Computed values

Q: What does r²SCAN give for amorphous SiO0.18N1.21 (remark: a learned potential made the glass)?
A: The zero-frequency dielectric constant is 8.03.